First-principles data

optB88-vdW//rev-vdW-DF2 run on the reaction CCHCH2CHC* + O* → CCHCHCHC* + OH* on Ir(111) (remark: not checked against measurements) finished: surface reaction energy ΔE, each adsorbate in its own cell = 0.34 eV
PBEsol (partly with r²SCAN force constants) + T-matrix and Boltzmann transport run on ZB GaAs, Br-on-As substitution, charge +2, no free-carrier scattering (remark: the same calculation in r2SCAN missed its lab check on dopants that give free carriers; the defect's scattering is probably a little low) finished: critical defect density nc for a 10% loss of lattice thermal conductivity (LTC) at 300 K = 1.2e+19 cm^-3, critical defect density nc for a 50% loss of lattice thermal conductivity (LTC) at 300 K = 1.8e+20 cm^-3
r²SCAN+rVV10 run on 5-layer stack of MoS2 in AbA CaC AbA BcB CbC stacking, sites lettered from the bottom, anions in capitals (remark: not checked against measurements) finished: valence band edge Ev at the zone centre relative to the vacuum above the top surface = -5.561 eV, share of the VBM partial charge density in layer 1 from the bottom = 2 %, share of the VBM partial charge density in layer 2 from the bottom = 13 %, share of the VBM partial charge density in layer 3 from the bottom = 35 %, share of the VBM partial charge density in layer 4 from the bottom = 39 %, share of the VBM partial charge density in layer 5 from the bottom = 10 %
rev-vdW-DF2//r²SCAN+rVV10 run on Br-adsorbed NiSi(010) (14.2 atoms/nm² on the bare surface, Pnma setting with b shortest), removal of one surface atom as SiBr4(g), 1.13 nm² cell (remark: not checked against measurements; a rebuilt layer, which a real surface needn't reach; an upper bound; the starting surface has a lower form) finished: energy required for removal at the least strongly held site found, any ligands being taken from the surface = 0.10 eV
HISS run on single N-for-O substitution in an amorphous oxide with cation composition In:Ga:Zn = 1:2:1, at an O site originally bonded to Ga at 1.95 Å, Ga at 1.98 Å, Zn at 2.03 Å, In at 2.16 Å (remark: a learned potential made the glass; not checked against measurements, and a related check on crystals missed; one site in one model) finished: reaction energy Er for occupying the vacant O site from ½N2 (charge state going from 0 to -1, electron chemical potential at the CBM, negative if downhill) = -0.92 eV, reaction energy Er for occupying the vacant O site from ½N2 (charge state going from +2 to -1, electron chemical potential at the CBM, negative if downhill) = -1.96 eV
HSE06 run on α-quartz SiO2 in P3221, As on Si's site, net spin 1 μB at charge 0 and 0 μB at charge -1 (remark: one charge is never the lowest (negative U)) finished: acceptor ionization energy (0/1-) = 4.34 eV, (0/1-) CTL below the CBM = 3.48 eV
r2SCAN run on Zr3Al in Pm-3m, interstitial N (remark: not checked against measurements) finished: ΔEf relative to the most stable N site (Zr-rich limit set by E_f = 0 for a native defect) = 0.00 eV, ΔEf relative to the most stable N site (Al-rich limit set by E_f = 0 for a native defect) = 0.00 eV, E_f − E_f,min for N sites at mid-range chemical potentials = 0.00 eV
HSE06 ΔSCF on r²SCAN+rVV10 geometries run on F-terminated Si(100)-(2×1) (one F per dimer atom), N atom (bonded to 2 H and N, and to Si of the surface) of intact adsorbed N2H4, coverage 0.85 per nm² finished: N 1s BE (vs. E_vac of the adsorbate-free surface, one-point calibration to experiment) = 407.31 eV